First-principles data

Crystal & Symmetry & System & Functional & Remark & Result \\
\hline
monoclinic Fe₂Co₂Al₇ & C2/m, no. 12 & (010) face, 11.1 Å thick & HSE03 & doubtful: the k-mesh, or the interpolation on it, may be too coarse & vacuum work function 4.01 eV \\
orthorhombic Sc₃Ru₂Co & Cmmm, no. 65 & - & BEEF-vdW & doubtful: it includes the strain energy of another functional's geometry & enthalpy of formation -0.50 eV per atom \\
tetragonal AgCu₇ & P4/mmm, no. 123 & (110) face, 9.2 Å thick & r2SCAN+D3(BJ) & - & calculated VBM–CBM gap 0.00 eV \\
tetragonal In₆GaN₇ & I4̄m2, no. 119 & Al incorporated on the In sublattice (AlIn) (site 3 of 3), 8.33% Al substitution & DFT-r2SCAN & - & a 3.445 Å; c-axis length 34.25 Å; average distance from the impurity site to the 4 nearest atoms 1.913 Å; relative variation of the volume per atom -2.869 % \\
CdI2-type SiS₂ & - & Se incorporated on the Si sublattice (SeSi), 1 out of 9 & PET-OMat-S+D3(BJ) (machine-learned potential) & - & energy of substitution 2.77 eV \\
monoclinic MnTiVS₄ & Cm, no. 8 & (010) face, 4.9 Å thick & DFT-r2SCAN & doubtful & γ_surf 0.73 J m⁻² \\
Nb3Au2 & I4/mmm & Co substituting for Au, 1 in 10 & DFT-r2SCAN & - & energy of substitution 1.03 eV \\
rhombohedral Y₄PdZn₂Al & R3̄m, no. 166 & (101̄0) face, 4.3 Å thick & HSEsol & - & calculated VBM–CBM gap 0.00 eV \\